First-principles data

r2SCAN+rVV10 run on CaNi (space group P6₃/mmc, #194) finished: ρλ product along the least favorable axis = 27.7 ×10⁻¹⁶ Ω m², spin polarisation of the current = -15 %
r²SCAN run on CaPdGa2Ge (space group Imm2) finished: ρλ product along the least favorable axis = 17.6 ×10⁻¹⁶ Ω m²
r²SCAN run on Ba₅Sr₄Ca₃ (space group P1̄, #2) finished: ρλ product along the least favorable axis = 80.8 ×10⁻¹⁶ Ω m², spin polarisation of the current = 8 %
r²SCAN run on Sc₆C₂O (space group Pnnm, #58) finished: ρλ product along the least favorable axis = 74.9 ×10⁻¹⁶ Ω m², spin polarisation of the current = 74 %
r²SCAN run on Ca₂MgNi₄Sb₃ (space group P4̄m2, #115) finished: ρλ product along the least favorable axis = 19.4 ×10⁻¹⁶ Ω m²
r²SCAN run on Y4CAsSe2 (space group P2/m) finished: ρλ product along the least favorable axis = 30.1 ×10⁻¹⁶ Ω m²
r²SCAN run on Ag₃SeF₂ (space group Immm, #71) finished: ρλ product along the least favorable axis = 263 ×10⁻¹⁶ Ω m²
r²SCAN run on Ca3Pd2Ag3 (space group P-62m) finished: ρλ product along the least favorable axis = 23.8 ×10⁻¹⁶ Ω m²
r²SCAN run on YMnAl (space group Pnma, #62) finished: ρλ product along the least favorable axis = 57.4 ×10⁻¹⁶ Ω m²
r²SCAN run on Zr₂Ir₅AlB₂ (space group P4/mbm, #127) finished: ρλ product along the least favorable axis = 106 ×10⁻¹⁶ Ω m²
r²SCAN run on Ca₃Au₄Ge₂ (space group C2/m, #12) finished: ρλ product along the least favorable axis = 32.6 ×10⁻¹⁶ Ω m²
r²SCAN run on Rb₂K₆Hg₃O (space group C2/m, #12) finished: ρλ product along the least favorable axis = 59.3 ×10⁻¹⁶ Ω m²
r²SCAN run on Sc₅GaS₄ (space group I4/m, #87) finished: ρλ product along the least favorable axis = 21.6 ×10⁻¹⁶ Ω m²
r²SCAN run on Y₂PtCu₃Al₄ (space group P4̄m2, #115) finished: ρλ product along the least favorable axis = 18.6 ×10⁻¹⁶ Ω m²
r²SCAN run on Y₅CuGa₄ (space group P4/mmm, #123) finished: ρλ product along the least favorable axis = 40.3 ×10⁻¹⁶ Ω m²
r²SCAN run on ZrRhPdGa (space group I4̄m2, #119) finished: ρλ product along the least favorable axis = 87.9 ×10⁻¹⁶ Ω m²
r²SCAN run on La₂Pd₃CuZn₄ (space group P4̄m2, #115) finished: ρλ product along the least favorable axis = 19.8 ×10⁻¹⁶ Ω m²
r²SCAN run on BaZnIn₂Sn (space group Imm2, #44) finished: ρλ product along the least favorable axis = 57.2 ×10⁻¹⁶ Ω m²
r²SCAN run on Sr₂Ni₅Ge₄ (space group Fmmm, #69) finished: ρλ product along the least favorable axis = 19.2 ×10⁻¹⁶ Ω m²
r2SCAN+rVV10 run on Co3PtSe8 (space group C2/m) finished: ρλ product along the least favorable axis = 26.2 ×10⁻¹⁶ Ω m²
r²SCAN run on MoCr₂Ga (space group P4₂/mmc, #131) finished: ρλ product along the least favorable axis = 23.9 ×10⁻¹⁶ Ω m²
r²SCAN run on NbFeNi₁₄ (space group P4/mmm, #123) finished: ρλ product along the least favorable axis = 15.9 ×10⁻¹⁶ Ω m², spin polarisation of the current = 44 %
r2SCAN+rVV10 run on CoAuTe₄ (space group P2/m, #10) finished: ρλ product along the least favorable axis = 88.0 ×10⁻¹⁶ Ω m², spin polarisation of the current = 45 %
r²SCAN run on La₈Ni₂Ir (space group C2/m, #12) finished: ρλ product along the least favorable axis = 35.0 ×10⁻¹⁶ Ω m², spin polarisation of the current = -4 %